Simulation summary

fragmentation of adsorbed MoI₄ into adsorbed MoI₃ and one iodine adatom on the Si-terminated (112) face of tetragonal MoSi₂ with silicon predeposited at an areal density of 16.9 atoms/nm², 1.24 nm² surface supercell | harmonic transition-state theory on rev-vdW-DF2 (remark: this method missed its lab check on clean surfaces' barriers; the surface itself rearranges; the layer rearranges into a lower form than its reference; the layer has a lower arrangement that the search missed; counts from the reactant's rearranged layer; may be too fast, as any rise to the separated fragments isn't counted) | log10 k_fwd (s⁻¹) at 200 °C: 9.7 | log10 k_fwd (s⁻¹) at 300 °C: 10.2 | log10 k_fwd (s⁻¹) at 400 °C: 10.6
reaction Ru(dmpd)2* → Ru(CH3C(CH)CHC(CH2)CH3)(dmpd)* + H* on Ru(10-15) precovered with 11.8 H per nm², 1.69 nm² cell, dmpd: 2,4-dimethylpentadienyl | harmonic transition-state theory on rev-vdW-DF2 (remark: this method missed its lab check on clean surfaces' barriers; an adsorbed state may be short-lived; may be too fast, as any rise to the separated fragments isn't counted) | log10 k_fwd (s⁻¹) at 200 °C: 13.0 | log10 k_fwd (s⁻¹) at 300 °C: 13.1 | log10 k_fwd (s⁻¹) at 400 °C: 13.1